DFT results

Within DD-PBE0 on HSE06 geometries, Li$_\text{C}$ in cubic diamond (carbon) (charge 0, spin 3/2, about C3v symmetry, nucleus: C with 4 C at 1.53 to 1.55 Å, 5.3 Å from the atom with the most spin, mean of 3 alike) is found to have an isotropic ¹³C hyperfine coupling a of 8.07 MHz, an axial ¹³C hyperfine coupling b (A∥ = a + 2b) of 1.64 MHz and a net spin on the atom (in its Voronoi cell) of 0.034 electrons.

Be on Si's site next to Sc on Si's site in 4H-SiC in P63mc (4H polytype, charge 0, spin 1/2, on the quasi-cubic site of Si and the quasi-cubic site of Si, about C1 symmetry, nucleus: C with 4 Si at 1.88 to 1.89 Å, 2.88 Å from the atom with the most spin) was studied in DD-PBE0 on HSE06 geometries, where its isotropic ¹³C hyperfine coupling a equals 11.8 MHz, its axial ¹³C hyperfine coupling b (A∥ = a + 2b) equals 3.72 MHz and its net spin on the atom (in its Voronoi cell) equals 0.034 electrons.

Within DD-PBE0 on HSE06 geometries, C on Al's site next to Y on Al's site in alpha-Al2O3 in R-3c (charge 0, spin 1/2, about C1 symmetry, nucleus: C with 3 O at 1.38 to 1.39 Å, part of the defect and with the most spin) is found to have an isotropic ¹³C hyperfine coupling a of 406 MHz, an axial ¹³C hyperfine coupling b (A∥ = a + 2b) of 79.5 MHz and a net spin on the atom (in its Voronoi cell) of 0.672 electrons.

C$_\text{O}$-V$_\text{O}$ in hafnium oxide in Pca2$_1$ (charge +3, spin 1/2, on the O site with 3 Hf at a mean 2.10 Å and the O site with 4 Hf at a mean 2.18 Å, about C1 symmetry, nucleus: C with 1 O at 1.40 Å and 3 Hf at 2.20 to 2.50 Å, part of the defect and with the most spin) was studied in PBEsol on HSE06 geometries (remark: the electron may be partly the host's own), where its isotropic ¹³C hyperfine coupling a equals 45.8 MHz, its axial ¹³C hyperfine coupling b (A∥ = a + 2b) equals 55.6 MHz and its net spin on the atom (in its Voronoi cell) equals 0.601 electrons.